Calculated properties

Task: estimate the r2SCAN result for triclinic tungstic oxide(001).
Answer: surface energy 0.5 J/m²

Q: What does r2SCAN give for orthorhombic Ti$_{3}$NiN(130) (Cmcm, No. 63) (remark: on (130), O next to Ti, H to Ni and Ti)?
A: The energy of H2O's fragments side by side in r2SCAN is -3.36 eV.

Task: estimate the r2SCAN result for CeRuGa2 (Cmcm).
Answer: density 8.54 g/cm³, energy above competing phases 5 meV/atom, cohesive energy 4.65 eV/atom and states at Fermi level 0.51 per eV per atom

Q: What does G0W0@r2SCAN (with r2SCAN's spin-orbit coupling added) give for CdSb-type zinc monoarsenide?
A: The calculated least direct gap by G0W0 with spin-orbit coupling is 1.32 eV and the calculated excess of the least direct gap over the band gap by G0W0 with spin-orbit coupling is 0.45 eV.

Q: What does r2SCAN+rVV10 give for Rb7O3 (P2/m) (no spin)?
A: The density is 2.55 g/cm³, the cohesive energy is 2.40 eV/atom and the states at Fermi level is 0.224 per eV per atom.

Task: estimate the r2SCAN result for cubic Mg$_{8}$Se$_{7}$S (F$\bar{4}$3m, No. 216).
Answer: calculated band gap 3.3 eV

Task: estimate the HSE06 result for tetragonal Zr$_{3}$GeO$_{8}$ (I$\bar{4}$2m, No. 121).
Answer: static dielectric constant 23

Q: What does r2SCAN give for hexagonal Zr$_{5}$Al$_{3}$N(10$\bar{1}$0) (P6$_{3}$/mcm, No. 193)?
A: The adsorption energy of H by r2SCAN is -0.891 eV.

Q: What does r2SCAN+U give for Sr2NiTeO6 (P21/c)?
A: The largest atomic moment is 1.72 μB, the magnetisation is 0.00 T and the lead of parallel spins over the best other order is -18 meV per magnetic atom.

Task: estimate the a learned potential result for pyrochlore calcium pyroniobate (pair: Ca Nb).
Answer: cost of the cheapest exchange of two atoms by a learned potential, in cells that it relaxed and DFT didn't 0.50 eV and height of the lowest other order in the smallest cells, or in any if it lies clearly below the crystal, by a learned potential, in cells that it relaxed and DFT didn't 34 meV per atom

Q: What does r2SCAN give for orthorhombic Ba$_{4}$Ag$_{4}$Si$_{2}$Te$_{9}$(101) (Pbam, No. 55)?
A: The surface energy is 0.4 J/m².

Q: What does r2SCAN give for orthorhombic Fe$_{5}$Pd(001) (Cmmm, No. 65)?
A: The surface energy is 2.2 J/m².